Computed values

Crystal	Space group	Case	Theory	Result	measured
ZrN	Fm-3m	on the lattice of TiN	r²SCAN	bulk modulus 649 GPa	unstrained ZrN (cubic rocksalt, Fm-3m): bulk modulus = 249 GPa
ordered WSe1.5Te0.5	#156	(0001) biaxial strain, ε = +0.5%	PBE0@PBE	computed energy gap 1.89 eV	-
Eu2SnTiO6	P4/mmm	-	PBEsol	enthalpy of formation -2.76 eV per atom	-
zinc-blende AlP	F-43m	+0.5% biaxial strain in the (110) plane	HSE06	computed energy gap 2.33 eV	unstrained AlP (sphalerite, F-43m): band gap = 2.5 eV (298 K)